{"formula": "the gas-phase reaction SiH2Br2 → SiHBr + HBr", "xc": "rev-vdW-DF2//ωB97M-V", "remark": "the same calculation in ωB97M-V missed its lab check on main-group barriers; the saddle lies below the separated products", "ΔH‡(298 K), single step [kJ/mol]": 224.5}
{"formula": "gas-phase reaction PH2(vinyl) → PH3 + C2H2", "xc": "ωB97M-V//PBE0-D3(BJ)", "remark": "not checked against measurements", "one-step activation enthalpy at 298 K [kJ/mol]": 324.3, "activation Gibbs energy ΔG‡ at 298 K and 1 bar for a single step [kJ/mol]": 326, "activation Gibbs energy ΔG‡ at 500 K and 1 bar for a single step [kJ/mol]": 326, "activation Gibbs energy ΔG‡ at 700 K and 1 bar for a single step [kJ/mol]": 327}
{"formula": "gas-phase reaction In(OiPr)3 + NH3 → In(NH2)(OiPr)2 + iPrOH", "xc": "PBE0-D3(BJ)", "remark": "not checked against measurements; the saddle lies below the separated products; the reactants first form a complex; the barrier from the reactants' complex may be much higher", "ΔH^‡ at 298 K for one step, referenced to isolated reactants [kJ/mol]": -42.6, "entropic term ΔS‡ of the one-step barrier at 298 K and 1 bar, measured from separated reactants [J/(mol K)]": -149}
{"formula": "gas-phase reaction SiBr4 + N2H4 → SiBr3NHNH2 + HBr", "xc": "r2SCAN-D4//ωB97X-D3(BJ)", "remark": "the same calculation in ωB97M-V missed its lab check on activation energies", "Δ‡H at 298 K (singlet PES, referenced to separated reactants) [kJ/mol]": 26.3}
{"formula": "the gas-phase abstraction Ir(EtCp)(chd) + OH → Ir(cyclo[C(CHCH3)CHCHCHCH])(chd) + H2O", "case": "chd: 1,3-cyclohexadiene", "xc": "PBE0-D3(BJ)//ωB97X-D3(BJ)", "remark": "the same calculation in ωB97M-V missed its lab check on activation energies", "enthalpic barrier at 298 K from infinitely separated reactants along the doublet reaction path [kJ/mol]": -30.0}
{"formula": "the gas-phase protolysis NbI5 + HCl → NbClI4 + HI", "xc": "ωB97M-V//ωB97X-D3(BJ)", "remark": "this method missed its lab check on activation energies", "Δ‡H at 298 K (singlet PES, referenced to separated reactants) [kJ/mol]": 23.2}
{"formula": "the gas-phase reaction SiHMe(OEt)2 + NH3 → SiH(NH2)(OEt)2 + CH4", "xc": "CCSD(T)//PBE0-D3(BJ)", "remark": "not checked against measurements; the barrier from the reactants' complex may be much higher", "ΔH^‡ at 298 K for one step, referenced to isolated reactants [kJ/mol]": 201.6}
{"formula": "the gas-phase reaction Ru(EtCp)(dmpd) + SiH(NH2)3 → RuH(dmpd) + Si(NH2)3(cyclo[C(CH2CH3)CHCHCHCH])", "case": "second reactant: a molecular model of a hydride on nitride; surface modeled: silicon nitride; dmpd: 2,4-dimethylpentadienyl", "xc": "PBE0-D3(BJ)//ωB97X-D3(BJ)", "remark": "not checked against measurements; the saddle lies below the separated products; another of the model's groups binds in the highest saddle, which may lie too low", "Δ‡H at 298 K (singlet PES, referenced to separated reactants) [kJ/mol]": 163.7}
{"formula": "the gas-phase reaction V(OiPr)4 + NH3 → V(NH2)(OiPr)3 + iPrOH", "xc": "ωB97M(2)//PBE0-D3(BJ)", "remark": "not checked against measurements; the barrier from the reactants' complex may be much higher", "ΔH^‡ at 298 K for one step, referenced to isolated reactants [kJ/mol]": 66.9}
{"formula": "gas-phase reaction BiH2(vinyl) → BiH + C2H4", "xc": "ωB97M-V//PBE0-D3(BJ)", "remark": "not checked against measurements; the products need a change of spin", "one-step activation enthalpy at 298 K [kJ/mol]": 123.6, "activation Gibbs energy ΔG‡ at 298 K and 1 bar for a single step [kJ/mol]": 125, "activation Gibbs energy ΔG‡ at 500 K and 1 bar for a single step [kJ/mol]": 125, "activation Gibbs energy ΔG‡ at 700 K and 1 bar for a single step [kJ/mol]": 126}
{"formula": "the gas-phase reaction SiH3(NEt2) + HF → SiH2F(NEt2) + H2", "xc": "ωB97M(2)//PBE0-D3(BJ)", "remark": "not checked against measurements; the barrier from the reactants' complex may be much higher", "ΔH^‡ at 298 K for one step, referenced to isolated reactants [kJ/mol]": 99.6}
{"formula": "addition MoO2I2(g) + H2(g) → Mo(OH)2I2(g)", "xc": "CCSD(T)//ωB97X-D3(BJ)", "remark": "not checked against measurements; its basis overbinds saddles with such heavy atoms, so the barrier is probably too low", "Δ‡H at 298 K (singlet PES, referenced to separated reactants) [kJ/mol]": 211.6}
{"formula": "gas-phase reaction vtms → Si(CH2)(CH3)(CHCH2) + CH4", "case": "vtms: vinyltrimethylsilane, SiC5H12", "xc": "CCSD(T)//PBE0-D3(BJ)", "remark": "the same calculation in ωB97M-V missed its lab check on main-group barriers", "ΔH‡(298 K), single step [kJ/mol]": 372.3}
{"formula": "gas-phase reaction AsH2(OSiMe3) → AsH + SiMe3(OH)", "xc": "ωB97M(2)//PBE0-D3(BJ)", "remark": "not checked against measurements; the products need a change of spin", "one-step activation enthalpy at 298 K [kJ/mol]": 216.8}
{"formula": "the gas-phase reaction InCl2(OtBu) → InCl2(OH) + Me2C=CH2", "xc": "ωB97M(2)//PBE0-D3(BJ)", "remark": "not checked against measurements", "one-step activation enthalpy at 298 K [kJ/mol]": 231.2}
{"formula": "gas-phase reaction GaCl2(OiPr) → GaCl2(OH) + propene", "xc": "ωB97M(2)//PBE0-D3(BJ)", "remark": "not checked against measurements", "one-step activation enthalpy at 298 K [kJ/mol]": 240.2}
{"formula": "gas-phase reaction AlH2(Me-amd) → AlH2(CH3) + CH3NCNCH3", "case": "Me-amd: N,N'-dimethylacetamidinate", "xc": "r2SCAN+rVV10//PBE0-D3(BJ)", "remark": "the same calculation in ωB97M-V missed its lab check on main-group barriers; the saddle lies below the separated products; a bond opens before this saddle, over an unknown barrier", "ΔH‡(298 K), single step [kJ/mol]": 234.1}
{"formula": "gas-phase reaction SiH3(nPr) → SiH4 + propene", "xc": "r2SCAN-D4//PBE0-D3(BJ)", "remark": "not checked against measurements", "one-step activation enthalpy at 298 K [kJ/mol]": 291.2}
{"formula": "gas-phase reaction Mo(NtBu)2(NMe2)2 + SiH4 → Mo(NtBu)2H(NMe2) + SiH3(NMe2)", "xc": "r2SCAN-D4//ωB97M-V", "remark": "not checked against measurements; a lower saddle may have been missed", "ΔH^‡ at 298 K for one step, referenced to isolated reactants [kJ/mol]": 39.2}
{"formula": "gas-phase reaction SiH3(NHMe) → SiH4 + HN=CH2", "xc": "ωB97M(2)//PBE0-D3(BJ)", "remark": "not checked against measurements", "one-step activation enthalpy at 298 K [kJ/mol]": 344.6}
{"formula": "gas-phase reaction ZnCl(O2CH) → ZnHCl + CO2", "xc": "CCSD(T)//PBE0-D3(BJ)", "remark": "not checked against measurements", "one-step activation enthalpy at 298 K [kJ/mol]": 155.4}
{"formula": "gas-phase reaction Hdmap → CH3N(CH3)CH2CHCH2 + H2O", "case": "Hdmap: 1-dimethylamino-2-propanol", "xc": "CCSD(T)//PBE0-D3(BJ)", "remark": "the same calculation in ωB97M-V missed its lab check on main-group barriers", "ΔH‡(298 K), single step [kJ/mol]": 277.5}
{"formula": "the gas-phase reaction Mo(MeCp)(CO)2(NO) + H2 → MoH(CO)2(NO) + MeCpH", "xc": "CCSD(T)//PBE0-D3(BJ)", "remark": "not checked against measurements; the saddle lies below the separated products; oxidative addition wasn't searched", "ΔH^‡ at 298 K for one step, referenced to isolated reactants [kJ/mol]": 245.5}
{"formula": "gas-phase reaction SnH3(OSiMe3) → SnH2 + SiMe3(OH)", "xc": "ωB97M(2)//PBE0-D3(BJ)", "remark": "not checked against measurements", "one-step activation enthalpy at 298 K [kJ/mol]": 209.8}